Simulation summary

compound; symmetry; functional; result
Fr2IBr5; R-3m; r2SCAN+rVV10; volume per atom 38.4 Å³/atom
sodium lutetium titanium oxide (Na3Lu4Ti2O8); R-3m, no. 166; r²SCAN; "density ρ 7.52 g/cm³; formation energy with respect to competing phases 130 meV per atom; E_coh per atom 5.90 eV/atom; DOS at the Fermi level 0.12 per eV per atom"